Formula, Symmetry, Case, Method, Remark, Result
H4MnO2Br2, C2/m, +1% uniaxial strain along [010], DFT (r2SCAN), not the ground state, longest O–X distance (X = first-shell neighbor) 0.976 Å; mean transverse strain ε_trans -0.256 %
NbVCSi, P4/mmm, on the lattice of NbTaCSi, DFT (PBE), -, avg. NN distance r_NN 2.408 Å; average distance from the V site to its 6 nearest neighbors 2.422 Å
HfTa3O8, Pmmm, -3% uniaxial strain along [010], DFT (PBEsol), -, longest O–X distance (X = first-shell neighbor) 2.092 Å; mean transverse strain ε_trans 0.839 %
SrGaAl2Si, P-3m1, +2% uniaxial strain along [1-100], DFT (PBE), -, DOS near E_F (about ±0.2 eV) 0.320 states/eV per atom; total energy per atom referenced to zero strain 1.900 meV/atom; tension-positive uniaxial stress 1.250 GPa